At the PBEsol level, the Sn_Ni substitutional defect at the (011) twin boundary in MnP-type NiSi (one segregated atom for every 0.66 nm² of boundary) (remark: not checked against measurements) shows a segregation energy from a substitutional site in bulk NiSi (negative if bound) (most stable site) of -0.91 eV.